{"compound": "α-cristobalite SiO2(101) with 4.9 Q³ silanols/nm²", "system": "C atom (in C13H17Hf; bonded to 3 C and Hf; one of 2 alike) of the adsorbed product of the step O-H* + Hf(MeCp)2Me(OMe) → O-Hf(MeCp)2Me* + MeOH, coverage 0.61 × 10¹⁴ cm⁻²", "method": "PBEsol ΔSCF on r2SCAN+rVV10 geometries", "remark": "not checked against measurements; the product may have lower forms", "core-level C 1s binding-energy shift (relative to C bonded to 3 C and Hf in gaseous Hf(MeCp)2Me(OMe)) [eV]": 0.22}